| crystal | space group | method | maximum principal value of the titanium Born effective charge tensor [e] |
|---|---|---|---|
| Ti3O5 | Cc | derived from Berry phases for the Born charges (r²SCAN+U) | 6.60 |